Calculated properties

formula, theory, remark, volumetric mass density [g/cm^3], tensile modulus [GPa], mean coordination of the cations, average bond distance [Å], ΔEf [eV per atom]
non-crystalline 88.7In₂O₃-11.3WO₃ (mol%), r2SCAN+rVV10, a learned potential made the glass, 6.946, 103.861, 5.639, 2.145, -1.832